Calculated properties

crystal; space group; case; theory; result; expt.
AgBaGeLiSe4; I-4, #82; -; DFT-PBEsol; "ρ 5.249 g/cm³; average distance from each atom to its closest neighbor 2.549 Å; unit cell dimension a 7.000 Å; cell parameter along the c axis 8.271 Å; Ag–neighbour distance averaged over the 5 closest atoms 2.946 Å; Li–neighbour distance averaged over the 5 closest atoms 2.890 Å"; -
Al3La3N2O6; Cm, #8; neutral La monovacancy (V_La) (next to 1 N and 3 O), 28-atom cell; DFT-r2SCAN; "net spin magnetisation per cell 3 Bohr magnetons; largest local spin magnetic moment μ_spin 1.056 Bohr magnetons"; -
K4O6SiSn; P2_1/m, #11; -; SevenNet-0+D3(BJ) (machine-learned potential); formation energy -2.0 eV/atom; -
tin dioxide; P3_221, #154; (0001) facet, 8.5 Å film; HSE06@PBE; EA 5.6 eV; SnO2 (P42/mnm): electron affinity = 4.5 eV